Computed values

PBEsol gives FeRhNi (I4mm) an electronic density of states near the Fermi level (within about 0.2 eV) of 1.354 states/eV per atom, an average band velocity magnitude at EF of 2.948 10⁵ m/s, a spin polarisation of the electronic states near the Fermi level of 11.75 %, an isotropic shear modulus μ (Hill approximation) of 100.9 GPa, a modulus of elasticity (Hill average) of 261.9 GPa and an elastic stiffness c11 of 381.7 GPa.

r²SCAN+rVV10 predicts that FeIr4 (R-3m) has an electronic density of states near the Fermi level (within about 0.2 eV) of 0.887 states/eV per atom, a spin polarisation of the electronic states near the Fermi level of -12.60 % and a highest spin moment of any atom of 3.043 μB.